Computed values

- pristine monoclinic ZrO₂(1̄11), surface Zr atom (bonded to 6 O, and to O of the adsorbate; 1.3 Å below the adsorbate-free surface's top heavy atom) beside intact adsorbed CO2, coverage 0.75 per nm²: HSE06 ΔSCF on r2SCAN+rVV10 geometries (remark: its lab check passed, but had no case like this; its calibration, in a metal, may not carry over; less sure for a transition metal in a compound) Zr 3d5/2 binding energy (referenced to the vacuum level of the adsorbate-free surface, calibrated to one measured line) 186.86 eV